reaction of adsorbed MoOF4 with adsorbed BH2 to form adsorbed MoOF3 and BH2F on Mo(110)
functional: harmonic transition-state theory on r²SCAN+rVV10//rev-vdW-DF2
remark: the same calculation in rev-vdW-DF2 missed its lab check on barriers
base-10 logarithm of the per-site forward rate constant in s⁻¹ at 200 °C and unit coverages: 1.5
base-10 logarithm of the per-site forward rate constant in s⁻¹ at 300 °C and unit coverages: 3.5
base-10 logarithm of the per-site forward rate constant in s⁻¹ at 400 °C and unit coverages: 4.9
lg(k_rev/s⁻¹) at 300 °C, site-normalised, unit coverages: 2.4

surface reaction RuH(PF2)(PF3)2_ads → RuH(PF2)(PF3)_ads + PF3_ads over Ru(0001)
functional: harmonic transition-state theory on optB88-vdW//rev-vdW-DF2
remark: the same calculation in rev-vdW-DF2 missed its lab check on barriers; an earlier saddle may be higher
base-10 logarithm of the forward reaction rate constant in s⁻¹ at 200 °C: 5.9
base-10 logarithm of the forward reaction rate constant in s⁻¹ at 300 °C: 7.1
base-10 logarithm of the forward reaction rate constant in s⁻¹ at 400 °C: 7.9
lg(k_rev/s⁻¹) at 300 °C, site-normalised, unit coverages: 6.5

elementary step HCOO* + * → HCO* + O* on Ir(111)
functional: harmonic transition-state theory on rev-vdW-DF2
remark: this method missed its lab check on barriers
base-10 logarithm of the forward reaction rate constant in s⁻¹ at 200 °C: -1.8
base-10 logarithm of the forward reaction rate constant in s⁻¹ at 300 °C: 0.7
base-10 logarithm of the forward reaction rate constant in s⁻¹ at 400 °C: 2.5
lg(k_rev/s⁻¹) at 300 °C, site-normalised, unit coverages: 4.5

surface reaction TiBr4* + H* ⟶ TiBr3* + HBr* on the N/Ti-terminated TiN(100) slab
functional: harmonic transition-state theory on RPBE//rev-vdW-DF2
remark: freeing the products takes more than this barrier; only an estimate, as no saddle converged; a reactant or product has no intact minimum
base-10 logarithm of the per-site forward rate constant in s⁻¹ at 200 °C and unit coverages: -5.8
base-10 logarithm of the per-site forward rate constant in s⁻¹ at 300 °C and unit coverages: -2.4
base-10 logarithm of the per-site forward rate constant in s⁻¹ at 400 °C and unit coverages: 0.1

surface reaction Al(CH3)2_ads → Al(CH3)_ads + CH3_ads on RuAl(100), Al termination
functional: harmonic transition-state theory on RPBE//rev-vdW-DF2
base-10 logarithm of the forward reaction rate constant in s⁻¹ at 200 °C: 5.5
base-10 logarithm of the forward reaction rate constant in s⁻¹ at 300 °C: 6.7
base-10 logarithm of the forward reaction rate constant in s⁻¹ at 400 °C: 7.6
lg(k_rev/s⁻¹) at 300 °C, site-normalised, unit coverages: 8.5

reaction Hf(N(CH3)2)3(NH2)* → Hf(N(CH3)2)2(NH2)* + N(CH3)2* on Hf/N-terminated HfN(100)
functional: harmonic transition-state theory on rev-vdW-DF2
remark: this method missed its lab check on barriers
base-10 logarithm of the forward reaction rate constant in s⁻¹ at 200 °C: 0.6
base-10 logarithm of the forward reaction rate constant in s⁻¹ at 300 °C: 2.9
base-10 logarithm of the forward reaction rate constant in s⁻¹ at 400 °C: 4.5

splitting of SiHN(CH3)2* into N(CH3)2* and SiH* on the C54-TiSi2(111) surface with silicon as the outermost layer
functional: harmonic transition-state theory on RPBE//rev-vdW-DF2
base-10 logarithm of the forward reaction rate constant in s⁻¹ at 200 °C: 3.0
base-10 logarithm of the forward reaction rate constant in s⁻¹ at 300 °C: 4.6
base-10 logarithm of the forward reaction rate constant in s⁻¹ at 400 °C: 5.7
lg(k_rev/s⁻¹) at 300 °C, site-normalised, unit coverages: 9.4

CH3CH(ads) → CH3(ads) + CH(ads) on NiSi(010) (Ni–Si termination, axis order b < a < c)
functional: harmonic transition-state theory on optB88-vdW//rev-vdW-DF2
remark: the same calculation in rev-vdW-DF2 missed its lab check on barriers; the surface itself rearranges
base-10 logarithm of the forward reaction rate constant in s⁻¹ at 200 °C: -4.7
base-10 logarithm of the forward reaction rate constant in s⁻¹ at 300 °C: -1.6
base-10 logarithm of the forward reaction rate constant in s⁻¹ at 400 °C: 0.6
lg(k_rev/s⁻¹) at 300 °C, site-normalised, unit coverages: -3.4

reaction Al(C2H5)2(acac)* → Al(C2H5)(acac)* + C2H5* on Al/Ir-terminated IrAl(110), acac: acetylacetonate
functional: harmonic transition-state theory on r²SCAN+rVV10//rev-vdW-DF2
remark: the same calculation in rev-vdW-DF2 missed its lab check on barriers; a bond is so stretched that an adsorbate may be little more than its pieces
base-10 logarithm of the forward reaction rate constant in s⁻¹ at 200 °C: 10.4
base-10 logarithm of the forward reaction rate constant in s⁻¹ at 300 °C: 11.0
base-10 logarithm of the forward reaction rate constant in s⁻¹ at 400 °C: 11.3

the reaction cyclo[CH(O)CH2CH2CHCHCH2CH2CH]* + O* → cyclo[CCH2CH2CH(O)CHCH2CH2CH]* + OH* on Rh(211)
functional: harmonic transition-state theory on optB88-vdW//rev-vdW-DF2
remark: the same calculation in rev-vdW-DF2 missed its lab check on barriers
base-10 logarithm of the per-site forward rate constant in s⁻¹ at 200 °C and unit coverages: 1.5
base-10 logarithm of the per-site forward rate constant in s⁻¹ at 300 °C and unit coverages: 3.5
base-10 logarithm of the per-site forward rate constant in s⁻¹ at 400 °C and unit coverages: 4.9
lg(k_rev/s⁻¹) at 300 °C, site-normalised, unit coverages: 0.4

*AlHBr2 → *AlHBr + *Br on Al3Ti(110) (Al-terminated)
functional: harmonic transition-state theory on r²SCAN+rVV10//rev-vdW-DF2
remark: the same calculation in rev-vdW-DF2 missed its lab check on barriers
base-10 logarithm of the forward reaction rate constant in s⁻¹ at 200 °C: 9.5
base-10 logarithm of the forward reaction rate constant in s⁻¹ at 300 °C: 10.0
base-10 logarithm of the forward reaction rate constant in s⁻¹ at 400 °C: 10.4
lg(k_rev/s⁻¹) at 300 °C, site-normalised, unit coverages: 12.4
base-10 logarithm of the reactive sticking coefficient at 300 °C: 0.0

reaction Co(iPr-amd)* → Co(CH3CH(CH2)NC(CH3)NCH(CH3)CH3)* + H* on Co(0001), iPr-amd: N,N'-diisopropylacetamidinate
functional: harmonic transition-state theory on RPBE//rev-vdW-DF2
base-10 logarithm of the forward reaction rate constant in s⁻¹ at 200 °C: 1.7
base-10 logarithm of the forward reaction rate constant in s⁻¹ at 300 °C: 3.7
base-10 logarithm of the forward reaction rate constant in s⁻¹ at 400 °C: 5.1
lg(k_rev/s⁻¹) at 300 °C, site-normalised, unit coverages: 4.6

WO(OH)* + H* -> WO* + H2O* on W (110)
functional: harmonic transition-state theory on rev-vdW-DF2
remark: this method missed its lab check on barriers; the saddle is only one stage's, and another may be higher; DFT didn't follow the whole path
base-10 logarithm of the per-site forward rate constant in s⁻¹ at 200 °C and unit coverages: -13.0
base-10 logarithm of the per-site forward rate constant in s⁻¹ at 300 °C and unit coverages: -8.2
base-10 logarithm of the per-site forward rate constant in s⁻¹ at 400 °C and unit coverages: -4.8
lg(k_rev/s⁻¹) at 300 °C, site-normalised, unit coverages: 9.8

surface reaction CHCCHCHCHC_ads → CCHCHCHC_ads + CH_ads over Cu(111)
functional: harmonic transition-state theory on optB88-vdW//rev-vdW-DF2
remark: the same calculation in rev-vdW-DF2 missed its lab check on barriers
base-10 logarithm of the forward reaction rate constant in s⁻¹ at 200 °C: -5.6
base-10 logarithm of the forward reaction rate constant in s⁻¹ at 300 °C: -2.3
base-10 logarithm of the forward reaction rate constant in s⁻¹ at 400 °C: 0.0
lg(k_rev/s⁻¹) at 300 °C, site-normalised, unit coverages: 8.2

the reaction SiBr3* → SiBr2* + Br* on Si-terminated tetragonal MoSi2(112)
functional: harmonic transition-state theory on optB88-vdW//rev-vdW-DF2
remark: the same calculation in rev-vdW-DF2 missed its lab check on barriers; the saddle has no imaginary mode on a rigid slab; the saddle is mainly another motion than the bond's breaking
base-10 logarithm of the forward reaction rate constant in s⁻¹ at 200 °C: 9.8
base-10 logarithm of the forward reaction rate constant in s⁻¹ at 300 °C: 10.2
base-10 logarithm of the forward reaction rate constant in s⁻¹ at 400 °C: 10.5
lg(k_rev/s⁻¹) at 300 °C, site-normalised, unit coverages: 6.9

the reaction Al(acac)* → Al* + acac* on Al-terminated θ-CuAl2(001), acac: acetylacetonate
functional: harmonic transition-state theory on rev-vdW-DF2
remark: this method missed its lab check on barriers; the surface itself rearranges; DFT didn't follow the whole path
base-10 logarithm of the forward reaction rate constant in s⁻¹ at 200 °C: 6.6
base-10 logarithm of the forward reaction rate constant in s⁻¹ at 300 °C: 7.8
base-10 logarithm of the forward reaction rate constant in s⁻¹ at 400 °C: 8.6
lg(k_rev/s⁻¹) at 300 °C, site-normalised, unit coverages: 4.2

reaction Ta(Cp)* → Ta* + (Cp)* on Si-terminated TaSi2(10-12)
functional: harmonic transition-state theory on rev-vdW-DF2
remark: this method missed its lab check on barriers; the saddle has no imaginary mode on a rigid slab; DFT didn't follow the whole path
base-10 logarithm of the forward reaction rate constant in s⁻¹ at 200 °C: -13.6
base-10 logarithm of the forward reaction rate constant in s⁻¹ at 300 °C: -8.9
base-10 logarithm of the forward reaction rate constant in s⁻¹ at 400 °C: -5.6

Rh(CH3)(CO)2* dissociation into Rh(CO)2* and CH3* on the Al/Rh-terminated RhAl(110) surface
functional: harmonic transition-state theory on RPBE//rev-vdW-DF2
base-10 logarithm of the forward reaction rate constant in s⁻¹ at 200 °C: 5.9
base-10 logarithm of the forward reaction rate constant in s⁻¹ at 300 °C: 7.0
base-10 logarithm of the forward reaction rate constant in s⁻¹ at 400 °C: 7.7
lg(k_rev/s⁻¹) at 300 °C, site-normalised, unit coverages: 4.5

HCN(a) → CN(a) + H(a) on CoSi(100)-Co/Si
functional: harmonic transition-state theory on optB88-vdW//rev-vdW-DF2
remark: the same calculation in rev-vdW-DF2 missed its lab check on barriers
base-10 logarithm of the forward reaction rate constant in s⁻¹ at 200 °C: 7.1
base-10 logarithm of the forward reaction rate constant in s⁻¹ at 300 °C: 8.2
base-10 logarithm of the forward reaction rate constant in s⁻¹ at 400 °C: 9.0
lg(k_rev/s⁻¹) at 300 °C, site-normalised, unit coverages: 8.4
base-10 logarithm of the reactive sticking coefficient at 300 °C: 0.0